Simulation summary

* Fe, film with its surfaces parallel to the (111) planes, ~8 Å thick, outermost Fe replaced by Ag: PW91 mean density of states in a window of roughly ±0.2 eV centred on EF 0.853 states/eV per atom, spin polarization around the Fermi energy -1.79 %, largest single-site spin moment (m_max) 2.573 μB
* tetragonal WMoSi₄ (P4/mmm), (101) surface plane, 5.9 Å slab: PW91 mean density of states in a window of roughly ±0.2 eV centred on EF 0.639 states/eV per atom
* rhombohedral Hf₂Zr₂N₃ (R3m), (112̄0) surface plane, 4.8 Å slab: PBE mean density of states in a window of roughly ±0.2 eV centred on EF 0.720 states/eV per atom
* orthorhombic IrNiGe₂ (Pmn2₁), (100) surface plane, 7.3 Å slab: PBE mean density of states in a window of roughly ±0.2 eV centred on EF 0.621 states/eV per atom
* monoclinic HfTiSiGe (Pm), (010) surface plane, 5.5 Å slab: PBEsol (remark: doubtful) mean density of states in a window of roughly ±0.2 eV centred on EF 0.425 states/eV per atom
* TiMoRe2 (Fm-3m), (110) surface, 8.8 Å film: PBE mean density of states in a window of roughly ±0.2 eV centred on EF 0.864 states/eV per atom
* cubic FeCo₃ (Pm3̄m), (111) surface plane, 6.0 Å slab: PBEsol mean density of states in a window of roughly ±0.2 eV centred on EF 0.939 states/eV per atom, spin polarization around the Fermi energy -66.35 %, largest single-site spin moment (m_max) 2.636 μB
* 3R-TaS₂, freestanding sheet, 4 layers thick: LDA mean density of states in a window of roughly ±0.2 eV centred on EF 0.739 states/eV per atom
* rhombohedral Ta₂CS (R3̄m), (112̄0) surface plane, 4.9 Å slab: PBE mean density of states in a window of roughly ±0.2 eV centred on EF 0.519 states/eV per atom
* TiSSe (P3m1), sheet, 2 layers: r2SCAN mean density of states in a window of roughly ±0.2 eV centred on EF 0.186 states/eV per atom
* ZrPtSi2 (Pmc21), (010) surface, 6.9 Å film: PBEsol mean density of states in a window of roughly ±0.2 eV centred on EF 0.728 states/eV per atom
* white tin (Sn), (101) surface plane, 14.2 Å slab: WC mean density of states in a window of roughly ±0.2 eV centred on EF 0.486 states/eV per atom
* WTe2 (Pmn21), sheet, 1 layer: LDA mean density of states in a window of roughly ±0.2 eV centred on EF 0.161 states/eV per atom
* orthorhombic TiMoN (Imma), (110) surface plane, 4.5 Å slab: PBEsol mean density of states in a window of roughly ±0.2 eV centred on EF 0.972 states/eV per atom
* monoclinic Sn₄Ge₃ (C2/m), (001) surface plane, 6.2 Å slab: PBE mean density of states in a window of roughly ±0.2 eV centred on EF 0.351 states/eV per atom
* tetragonal RuRh₂CoAl₄ (P4mm), (110) surface plane, 10.4 Å slab: r2SCAN mean density of states in a window of roughly ±0.2 eV centred on EF 0.481 states/eV per atom